DFT results

Within N12, MgPd4In3 in I4/mmm, no. 139 is found to have a density of states within about 0.4 eV of the Fermi energy of 0.347 states/eV per atom.
Within WC, a thin (10-11)-oriented layer of Na2Li2PbSb2 (around 8 Å in thickness, indices relative to the ordered structure's axes, outermost Li exchanged for In) is found to have an ionization potential of 4.00 eV.
The (100) surface of YRh2Zn2 in P4/mbm (18.0 Å film) was studied in r²SCAN-L, where its work function φ equals 4.32 eV.
CdAl4P4Se in R3m, no. 160 was studied in r2SCAN, where its cell length a equals 3.923 angstrom and its lattice parameter c equals 49.15 angstrom.
Pb substituting for In in In2Bi2Se5 in P-3m1 (1 in 14) was studied in PET-MAD-S 1.6+D3(BJ) (machine-learned potential), where its ΔE_sub equals -0.23 eV.
Within PBEsol+DMFT, Sn substituting for Fe in MnFe2Si in Fm-3m (1 in 16) is found to have a largest screened d-shell local moment in the paramagnetic phase of 2.778 μB and a highest instantaneous on-site magnetic moment of the d electrons of 3.097 μB.
CaMg5As4 in P-3m1, no. 164 was studied in HSE06, where its formation energy per atom equals -0.90 eV/atom.
Within PBEsol, the (11-20) surface of Na2TaVSe4 in P-6m2 (8.6 Å film) (remark: doubtful) is found to have a total magnetic moment per atom of 0.01 μB/atom.